Calculated properties

When the H2O* → OH* + H* step on the (211) facet of Ir precovered with 1.6 hfac per nm² (1.82 nm² cell, hfac: hexafluoroacetylacetonate) is calculated with rev-vdW-DF2 (remark: not checked against measurements), the energy of reaction with all species adsorbed separately is -0.24 eV.
When the ligand transfer F* + SiBr4 → Br* + SiFBr3, which hands Br to a top Mg atom (originally bonded to 5 F) on (110) surface of MgF2 (1.58 nm² cell) is calculated with r²SCAN+rVV10 (remark: not checked against measurements; the ligand ends on another atom), the reaction energy from the most strongly bound state found to the separated products is 1.01 eV.
When H2O* → OH* + H* on Cp-precovered Ru(10-15) (1.8 Cp/nm²) (1.69 nm² cell) is calculated with r²SCAN+rVV10//rev-vdW-DF2 (remark: not checked against measurements), the energy of reaction with all species adsorbed separately is -1.18 eV.
We ran r²SCAN on r²SCAN+rVV10 geometries on the reaction Sr-O + NH3 → Sr-NH2 + H-O of one molecule with one Sr-O bond in SrTiO3 (amorphous) (mean over 3 typical bonds) (remark: the same calculation in r2SCAN+rVV10 missed its lab check on reaction energies; a learned potential made the glass; the search is unsure in glasses with a metal; at some sites the attacked bond doesn't fully break) and found that its energy of reaction from the separated gas molecule and glass, negative when energetically favored is 1.52 eV.